Ag5Au [Cmmm, No. 65] was studied in r2SCAN, where its elastic modulus c11 equals 132 GPa, its elastic modulus c12 equals 97.9 GPa, its elastic modulus c13 equals 100 GPa, its elastic modulus c22 equals 132 GPa, its elastic modulus c23 equals 101 GPa and its elastic modulus c33 equals 132 GPa.
GaPO4 [P21, No. 4] was studied in r2SCAN, where its elastic modulus c46 equals -5.8 GPa.
Within r²SCAN+rVV10, Ba3Cd2As4 [C2/m, No. 12] is found to have an elastic modulus c11 of 88.6 GPa, an elastic modulus c12 of 25.7 GPa, an elastic modulus c13 of 22.2 GPa, an elastic modulus c22 of 82.4 GPa, an elastic modulus c23 of 37.7 GPa and an elastic modulus c33 of 75.0 GPa.
Within r2SCAN, SrRhPdAl5 [Imm2] is found to have an elastic modulus c44 of 33.0 GPa, an elastic modulus c55 of 45.5 GPa and an elastic modulus c66 of 59.4 GPa.
Within r²SCAN+U, Ca2FeNbO6 [P21/c] is found to have an elastic modulus c44 of 109 GPa, an elastic modulus c55 of 92.9 GPa, an elastic modulus c66 of 87.8 GPa, an elastic modulus c15 of 3.0 GPa, an elastic modulus c25 of 0.3 GPa and an elastic modulus c35 of 1.4 GPa.
Within r2SCAN, CuBF4 [P21/c, No. 14] is found to have an elastic modulus c44 of 10.4 GPa, an elastic modulus c55 of 10.4 GPa, an elastic modulus c66 of 15.1 GPa, an elastic modulus c15 of -3.6 GPa, an elastic modulus c25 of 1.2 GPa and an elastic modulus c35 of -11.8 GPa.
Li2NiO3 [C2/m] was studied in r²SCAN+U, where its elastic modulus c11 equals 309 GPa, its elastic modulus c12 equals 75.2 GPa, its elastic modulus c13 equals 53.3 GPa, its elastic modulus c22 equals 311 GPa, its elastic modulus c23 equals 51.6 GPa and its elastic modulus c33 equals 237 GPa.
Sr2MgPt4Si3 [P-4m2, No. 115] was studied in r2SCAN, where its elastic modulus c11 equals 153 GPa, its elastic modulus c12 equals 83.0 GPa, its elastic modulus c13 equals 106 GPa, its elastic modulus c33 equals 154 GPa, its elastic modulus c44 equals 50.9 GPa and its elastic modulus c66 equals 14.1 GPa.
Within r²SCAN+rVV10, Ag2MgP2S6 [C2/c, No. 15] is found to have an elastic modulus c46 of -0.3 GPa.
C2H10Ce2F10N2 [C2/c, No. 15] was studied in r²SCAN+rVV10, where its elastic modulus c11 equals 72.8 GPa, its elastic modulus c12 equals 47.5 GPa, its elastic modulus c13 equals 29.8 GPa, its elastic modulus c22 equals 97.8 GPa, its elastic modulus c23 equals 46.2 GPa and its elastic modulus c33 equals 142 GPa.
Within r2SCAN, SrRhAl9 [P63/mmc, No. 194] is found to have an elastic modulus c11 of 97.1 GPa, an elastic modulus c12 of 61.4 GPa, an elastic modulus c13 of 60.8 GPa, an elastic modulus c33 of 179 GPa and an elastic modulus c44 of 52.4 GPa.
MgV4O10·4H2O [P-1, No. 2] was studied in r²SCAN+U, where its elastic modulus c11 equals 87.9 GPa, its elastic modulus c12 equals 37.7 GPa, its elastic modulus c13 equals 19.1 GPa, its elastic modulus c22 equals 101 GPa, its elastic modulus c23 equals 33.6 GPa and its elastic modulus c33 equals 86.8 GPa.